Calculated properties

Crystal	Symmetry	Method	Result
CuCeTlSe3	Cmcm	r²SCAN+rVV10	Cu–Se nearest-neighbor distance 2.42 Å; Ce–Se nearest-neighbor distance 2.84 Å; Tl–Se nearest-neighbor distance 3.30 Å
BaSeF	C2/m	r²SCAN+rVV10	distance between nearest selenium atoms 2.37 Å; Ba–F nearest-neighbor distance 2.66 Å
Ni6La12Sr	Im-3	DFT-r2SCAN	distance between nearest nickel atoms 2.55 Å; La–Ni nearest-neighbor distance 2.73 Å; Sr–La nearest-neighbor distance 3.91 Å
BiSn2La6Te3	C2/m	r²SCAN+rVV10	La–Sn nearest-neighbor distance 3.19 Å; La–Bi nearest-neighbor distance 3.26 Å; La–Te nearest-neighbor distance 3.29 Å
AgPd5Ba12	C2/m	r²SCAN+rVV10	Ba–Pd nearest-neighbor distance 3.14 Å; Ba–Ag nearest-neighbor distance 3.30 Å
Ba2Ag5Zn4	C2/m	DFT-r2SCAN	distance between nearest zinc atoms 2.45 Å; Ag–Zn nearest-neighbor distance 2.62 Å; Ba–Zn nearest-neighbor distance 3.41 Å
C16H12F4N2O3S	P-1	r²SCAN+rVV10	H–O nearest-neighbor distance 0.98 Å; H–N nearest-neighbor distance 1.01 Å; C–H nearest-neighbor distance 1.08 Å; C–O nearest-neighbor distance 1.23 Å; C–F nearest-neighbor distance 1.34 Å; distance between nearest carbon atoms 1.37 Å
Nb2Ti3Ge4	Pnma	DFT-r2SCAN	Ti–Ge nearest-neighbor distance 2.50 Å; distance between nearest germanium atoms 2.52 Å; Nb–Ge nearest-neighbor distance 2.72 Å
Mg2LaP2	P-3m1	DFT-r2SCAN	Mg–P nearest-neighbor distance 2.57 Å; La–P nearest-neighbor distance 3.09 Å
SnNiCl6	P-31c	r²SCAN+U+rVV10	Ni–Cl nearest-neighbor distance 2.41 Å; Sn–Cl nearest-neighbor distance 2.45 Å
PuCa2Na3O6	C2/m	DFT-r2SCAN	Pu–O nearest-neighbor distance 2.14 Å; Ca–O nearest-neighbor distance 2.35 Å; Na–O nearest-neighbor distance 2.44 Å
CdCaRb2Cl6	Fm-3m	r²SCAN+rVV10	Cd–Cl nearest-neighbor distance 2.59 Å; Ca–Cl nearest-neighbor distance 2.66 Å; Rb–Cl nearest-neighbor distance 3.71 Å
InSr2N2	Cmce	DFT-r2SCAN	In–N nearest-neighbor distance 2.09 Å; Sr–N nearest-neighbor distance 2.58 Å
UPaRb2Se6	Fm-3m	r²SCAN+rVV10	U–Se nearest-neighbor distance 2.72 Å; Pa–Se nearest-neighbor distance 2.73 Å; Rb–Se nearest-neighbor distance 3.85 Å
Ga3NiY2	Pmm2	DFT-r2SCAN	Ni–Ga nearest-neighbor distance 2.42 Å; distance between nearest gallium atoms 2.53 Å; Y–Ga nearest-neighbor distance 2.96 Å; Y–Ni nearest-neighbor distance 2.96 Å
Sn2Ti5C3	R-3m	DFT-r2SCAN	Ti–C nearest-neighbor distance 2.10 Å; Ti–Sn nearest-neighbor distance 2.95 Å
AcBeKF6	P21/m	DFT-r2SCAN	Be–F nearest-neighbor distance 1.55 Å; Ac–F nearest-neighbor distance 2.48 Å; K–F nearest-neighbor distance 2.73 Å
IrY2P	Amm2	DFT-r2SCAN	Ir–P nearest-neighbor distance 2.68 Å; Y–Ir nearest-neighbor distance 2.89 Å; Y–P nearest-neighbor distance 2.91 Å
Ga4RuLa	Cmcm	DFT-r2SCAN	Ru–Ga nearest-neighbor distance 2.45 Å; distance between nearest gallium atoms 2.59 Å; La–Ga nearest-neighbor distance 3.09 Å
PaIn2PbBr8	P2/m	r²SCAN+rVV10	Pa–Br nearest-neighbor distance 2.74 Å; Pb–Br nearest-neighbor distance 2.98 Å; In–Br nearest-neighbor distance 3.04 Å
CrLiAsO	Pmma	DFT-r2SCAN	Li–O nearest-neighbor distance 1.85 Å; Cr–O nearest-neighbor distance 1.92 Å; Cr–As nearest-neighbor distance 2.54 Å
Cs2LiNd(BO3)2	Pbcm	DFT-r2SCAN	B–O nearest-neighbor distance 1.37 Å; Li–O nearest-neighbor distance 1.88 Å; Nd–O nearest-neighbor distance 2.42 Å; Cs–O nearest-neighbor distance 2.90 Å
SrNi2IrGa4	R-3m	DFT-r2SCAN	Ni–Ga nearest-neighbor distance 2.44 Å; Ir–Ga nearest-neighbor distance 2.57 Å; Sr–Ga nearest-neighbor distance 3.20 Å
SrCaZr8P12O48	P-1	DFT-r2SCAN	P–O nearest-neighbor distance 1.52 Å; Zr–O nearest-neighbor distance 2.01 Å; Ca–O nearest-neighbor distance 2.46 Å; Sr–O nearest-neighbor distance 2.56 Å
Cu5Zr3	P4/mmm	DFT-r2SCAN	distance between nearest copper atoms 2.60 Å; Zr–Cu nearest-neighbor distance 2.72 Å
AgRb2I3	Pnma	r²SCAN+rVV10	Ag–I nearest-neighbor distance 2.84 Å; Rb–I nearest-neighbor distance 3.59 Å
PtIrRuTa	Pmmm	DFT-r2SCAN	Ir–Pt nearest-neighbor distance 2.73 Å; Ta–Ru nearest-neighbor distance 2.73 Å
α-Ga5Fe6	-	DFT-r2SCAN	Fe–Ga nearest-neighbor distance 2.47 Å
Pd4MgCa2Ge3	P-4m2	DFT-r2SCAN	Pd–Ge nearest-neighbor distance 2.45 Å; Mg–Pd nearest-neighbor distance 2.60 Å; Ca–Ge nearest-neighbor distance 3.23 Å
C6H5Cl3KNO5Ru	P-1	r²SCAN+rVV10	Ru–Cl nearest-neighbor distance 2.36 Å; K–O nearest-neighbor distance 2.67 Å
La2CuSn	P21/m	DFT-r2SCAN	Cu–Sn nearest-neighbor distance 2.78 Å; La–Cu nearest-neighbor distance 3.14 Å
In4Ag3MgBa2	P-4m2	DFT-r2SCAN	Ag–In nearest-neighbor distance 2.83 Å; Mg–In nearest-neighbor distance 2.89 Å; Ba–Ag nearest-neighbor distance 3.65 Å